Calculated properties

Q: What does rev-vdW-DF2 give for Nb2ZrHfSe8 in P2/m?
A: The formation energy is -1.1 eV/atom.

Task: estimate the DFT (PBE) result for GaInScN3 in Cm.
Answer: formation energy -0.6 eV/atom